Computed values

According to MACE-MPA-0 (machine-learned potential), monoclinic Ge4IrNi3 (space group P21/m, monoclinic) has a cell volume per atom of 14.4 Å3/atom.